hexagonal WTiZnBa3O9 (space group No. 186), T/K = 600
functional: DFT-r2SCAN
phonon thermal conductivity along the a axis: 1.5 W/mK
lattice thermal conductivity along [010]: 1.5 W/mK
κL,c: 1.6 W/mK

3R-RhCuO2, T/K = 300
functional: DFT-r2SCAN
median phonon mean free path for heat conduction: 120 nm
median phonon group velocity (heat-carrying modes): 3.4 km s⁻¹
median τph (heat carriers): 31 ps

rhombohedral C3S (space group No. 160), electrons as charge carriers
functional: HSE06 with spin–orbit coupling
peak relaxation-time-normalized power factor at 300 K: 2.9 ×10¹⁰ W/(m K² s)
peak relaxation-time-normalized power factor at 600 K: 7.9 ×10¹⁰ W/(m K² s)
peak relaxation-time-normalized power factor at 900 K: 14 ×10¹⁰ W/(m K² s)

Rb2TeSe4 (space group C2/m), holes
functional: HSE06 with spin–orbit coupling
Seebeck coefficient (1e+18 cm⁻³ doping, 600 K): 709 μV/K
Seebeck coefficient (1e+19 cm⁻³ doping, 600 K): 511 μV/K
Seebeck coefficient (1e+20 cm⁻³ doping, 600 K): 315 μV/K
Seebeck coefficient (1e+21 cm⁻³ doping, 600 K): 132 μV/K

trigonal GaFeTeO6 (space group No. 163), T/K = 600
functional: r2SCAN+U
ω at 50% κph accumulation: 80 cm^-1
ω at 90% κph accumulation: 263 cm^-1

monoclinic NbMnLaCaO6 (space group No. 7)
functional: r2SCAN+U and HSE06
remark: signs depend on the cell's orientation
piezo constant e31: -0.23 C m⁻²
piezo constant e32: 0.14 C m⁻²
piezo constant e33: -0.36 C m⁻²
piezo constant e35: 0.31 C m⁻²

hexagonal MoW3Se4S4 (space group No. 187)
functional: HSE06 with spin–orbit coupling
intrinsic a-axis conductivity per unit relaxation time (σa/τ) at T = 600 K: 0.00082 ×10¹⁸ per Ω m s
intrinsic a-axis conductivity per unit relaxation time (σa/τ) at T = 900 K: 0.028 ×10¹⁸ per Ω m s

monoclinic AuCsSe3 (space group No. 15), electrons as charge carriers
functional: HSE06 with spin–orbit coupling
Seebeck coefficient (1e+18 cm⁻³ doping, 300 K): -376 μV/K
Seebeck coefficient (1e+19 cm⁻³ doping, 300 K): -190 μV/K
Seebeck coefficient (1e+20 cm⁻³ doping, 300 K): -74 μV/K
Seebeck coefficient (1e+21 cm⁻³ doping, 300 K): -47 μV/K

GaAl2VO6 (space group R3)
functional: r2SCAN+U and HSE06
remark: signs depend on the cell's orientation
piezo constant e11: -0.64 C m⁻²
piezo constant e14: 0.11 C m⁻²
piezo constant e15: 0.61 C m⁻²
piezo constant e22: -0.04 C m⁻²
piezo constant e31: 0.31 C m⁻²
piezo constant e33: 0.90 C m⁻²

SmVO4 (space group I41/amd)
functional: DFT-HSE06
ε_inf: 3.75
n: 1.94
n_max − n_min: 0.187
normal-incidence reflectance below the band gap: 0.102
αe: 9.62 Å³ per formula unit

trigonal nickel tantalate (NiTa2O6) (space group No. 150)
functional: r2SCAN+U and HSE06
remark: signs depend on the cell's orientation
piezo constant e11: 0.06 C m⁻²
piezo constant e14: 0.82 C m⁻²

triclinic NiVB2O6 (space group No. 2), T/K = 300
functional: r2SCAN+U
lattice thermal conductivity κL of an individual 100 nm crystallite along the a axis: 11 W/mK
b-axis lattice thermal conductivity of a single 100 nm grain: 11 W/mK
lattice contribution to the thermal conductivity along c within one grain of size 100 nm: 8.4 W/mK

Rb2C6O4Br2·2H2O (space group P21/c)
functional: r2SCAN+rVV10 and r2SCAN
Fröhlich α (holes): 8.37
effective longitudinal optical phonon frequency: 28 meV

tetragonal double perovskite barium yttrium tantalate, electrons as charge carriers
functional: HSE06 with spin–orbit coupling
Seebeck coefficient (1e+18 cm⁻³ doping, 300 K): -540 μV/K
Seebeck coefficient (1e+19 cm⁻³ doping, 300 K): -347 μV/K
Seebeck coefficient (1e+20 cm⁻³ doping, 300 K): -181 μV/K
Seebeck coefficient (1e+21 cm⁻³ doping, 300 K): -71 μV/K

Co3Cr4(PO4)6 (space group P-1)
functional: r2SCAN+U
highest lattice vibrational frequency: 1262 cm^-1
maximum ωLO(Γ): 1259 cm^-1
mean phonon frequency: 501 cm^-1
equivalent Debye temperature for the first phonon frequency moment: 962 K
width of the largest phonon bandgap: 235 cm^-1
zero-point energy correction: 93.2 meV per atom

talc (Mg3Si4O12H2) (space group No. 2), electrons as charge carriers
functional: HSE06 with spin–orbit coupling
Seebeck coefficient (1e+18 cm⁻³ doping, 300 K): -401 μV/K
Seebeck coefficient (1e+19 cm⁻³ doping, 300 K): -210 μV/K
Seebeck coefficient (1e+20 cm⁻³ doping, 300 K): -66 μV/K

full-Heusler AlNbFe2, T/K = 300
functional: DFT-r2SCAN
median phonon mean free path for heat conduction: 66 nm
median phonon group velocity (heat-carrying modes): 3.7 km s⁻¹
median τph (heat carriers): 20 ps

rhombohedral HfLa2CaO6 (space group No. 146)
functional: DFT-HSE06
ε_inf: 3.91
n: 1.98
n_max − n_min: 0.058
normal-incidence reflectance below the band gap: 0.108
αe: 17.4 Å³ per formula unit

K6SnBr8 (space group R-3)
functional: r2SCAN+rVV10
average K vibrational frequency ωav: 106 cm^-1
average Sn vibrational frequency ωav: 89 cm^-1
average Br vibrational frequency ωav: 78 cm^-1

Ba2SnSe2S2 (space group P21/m), electrons
functional: r2SCAN with spin–orbit coupling
Seebeck coefficient (1e+18 cm⁻³ doping, 900 K): -625 μV/K
Seebeck coefficient (1e+19 cm⁻³ doping, 900 K): -428 μV/K
Seebeck coefficient (1e+20 cm⁻³ doping, 900 K): -246 μV/K
Seebeck coefficient (1e+21 cm⁻³ doping, 900 K): -105 μV/K

tetragonal Na4OBr2 (space group No. 139)
functional: DFT-r2SCAN
energy above the convex hull: 1 meV per atom
cohesive energy (E_coh): 3.03 eV per atom
calculated density: 2.98 g/cc

SrZn(CN2)2 (space group Cmcm), electrons
functional: HSE06 with spin–orbit coupling
Seebeck coefficient (1e+18 cm⁻³ doping, 600 K): -597 μV/K
Seebeck coefficient (1e+19 cm⁻³ doping, 600 K): -399 μV/K
Seebeck coefficient (1e+20 cm⁻³ doping, 600 K): -206 μV/K
Seebeck coefficient (1e+21 cm⁻³ doping, 600 K): -64 μV/K

monoclinic K4P2O6·4H2O (space group No. 9)
functional: DFT-r2SCAN
highest lattice vibrational frequency: 3436 cm^-1
maximum ωLO(Γ): 3436 cm^-1
mean phonon frequency: 807 cm^-1
equivalent Debye temperature for the first phonon frequency moment: 1548 K
width of the largest phonon bandgap: 1358 cm^-1
zero-point energy correction: 150.0 meV per atom

Zn(OH)2 (space group P212121)
functional: DFT-r2SCAN
ε_inf: 2.59
ε0 − ε∞: 2.56
n: 1.61
n_max − n_min: 0.002
normal-incidence reflectance below the band gap: 0.055
αe: 4.30 Å³ per formula unit
experiment: refractive index = 1.5796 (at 589 nm, greatest principal value)